We ran r2SCAN with HSE06 band edges on a manganese dopant on an indium site in wurtzite InN (at chemical potentials of -1.12 eV (Mn) and 0 eV (In) with respect to the elemental reference phases) (remark: an unsure finite-size correction; a lower state may be missing; not checked against measurements) and found that its defect formation energy ΔHD,q (q = +4, EF = EV) is 0.16 eV.
We ran r2SCAN+rVV10 on a surface N atom (bonded to 3 Ga, and to B of the adsorbate; level with the adsorbate-free surface's top heavy atom) beside reacted B2H6 (rearranged) on pristine GaN (10-10) facet (surface coverage 1.01 nm⁻²) (remark: other products may be lower) and found that its minimum bond distance r_min(N–Ga) is 1.91 Å, its maximum N–Ga bond length is 1.94 Å and its N(surface)-B(adsorbate) bond distance is 1.52 Å.
We ran r2SCAN meta-GGA on a Zn atom (neighbours O at 1.96, 2.00 and 2.09 Å; nearest metal Zn at 2.75 Å; 2.11 Å from the defect) with the most spin in its sphere at an O vacancy holding one H (charge 0; as H on metal; the missing O was bonded to 4 Zn; nearest metals Zn at 2.0 Å, Zn at 2.0 Å, Zn at 2.1 Å, Zn at 2.3 Å and Zn at 3.5 Å) in amorphous Ga-Zn oxide (Ga:Zn = 1:5) (remark: not checked against measurements; a learned potential made the glass; it may ionize in a larger cell; the isotropic part lacks core polarization; this form is never the stable one in HSE06) and found that its contact hyperfine coupling to the Zn-67 nucleus is 342 MHz, its smallest-magnitude principal component of the zinc-67 hyperfine interaction is 330 MHz, its principal ⁶⁷Zn HFCC (middle in magnitude) is 334 MHz and its ⁶⁷Zn hyperfine principal value (largest in magnitude) is 361 MHz.
We ran rev-vdW-DF2 with HSE06 band edges on a lithium interstitial defect in ordered Mg0.75Cd0.25Te [P-43m, no. 215] (ordered alloy, elemental reference states for all atomic chemical potentials) (remark: a lower state may be missing; not checked against measurements) and found that its defect formation enthalpy with the Fermi energy at midgap is -0.95 eV and its ground-state defect charge for EF − EV = Eg/2 is 1 e.
We ran DFT (PBEsol) on layered hexagonal (held flat) Al0.67Sc0.33N with Mg on 4.17% of the cation sites and Si on 4.17% of the cation sites (stress-free, one quasi-random Al28Sc16Si2Mg2N48 cell) (remark: the same calculation in HSE06 missed its lab check) and found that its calculated Eg (counting any defect levels) is 1.58 eV.
When the gas-phase reaction Pt(OAc)2 → Pt(OAc) + OAc is calculated with CCSD(T)//PBE0-D3(BJ) (remark: not checked against measurements; the program warned about an electronic state), the bond dissociation enthalpy at 298 K is 474.4 kJ mol⁻¹.
When Pca2₁ HfO2 with 6.25% Y on cation sites, compensated by vacancies on 1.56% of O sites (coherent with the (111) plane of the polar phase at +3% biaxial strain, in its own most stable orientation, one SQS supercell (Hf30Y2O63)) is calculated with r2SCAN+rVV10, the mean net Bader charge of Y is 2.25 e, the mean net Bader charge of Hf is 2.73 e and the mean net Bader charge of O is -1.37 e.
When one impact of a neutral 15 eV Ar atom on adsorbate-free TiN(100) (impinging along the normal, 0.1 Å off the middle of the widest gap between top atoms, lateral distances 1.40 Å and 1.58 Å to two N atoms at the top, 0 K slab, when the force on the projectile peaks) is calculated with r2SCAN meta-GGA (remark: not checked against measurements; one trajectory, not a mean), the PE vs. resting slab + distant projectile is 9.40 eV.